First-principles data

dissociation of adsorbed PO into adsorbed O and P on Mo(110) / optB88-vdW//rev-vdW-DF2 (remark: not checked against measurements) / surface reaction energy ΔE, each adsorbate in its own cell -1.78 eV
the reaction COOH* → CO2* + H* on Ru(0001) precovered with 11.8 O per nm², 1.02 nm² cell / RPBE//rev-vdW-DF2 (remark: not checked against measurements) / surface reaction energy ΔE, each adsorbate in its own cell -0.72 eV
CF2O(ads) → CFO(ads) + F(ads) on the Rh(111) surface / rev-vdW-DF2 (remark: not checked against measurements) / surface reaction energy ΔE, each adsorbate in its own cell -0.50 eV
methylated amorphous SiO2 (a model of SiOCH), with 2.8 Si-CH3 and 1.4 OH per nm², reaction CF3C2H4SH → C3H4F3S* + H* (by S-H scission, opening one of the surface's Si-O bonds), 1.45 nm² cell / r2SCAN+rVV10 (remark: not checked against measurements; one patch of a glass that a learned potential made; the slab may have a lower form) / ΔEr for forming the adsorbed products from the non-interacting reactants 0.21 eV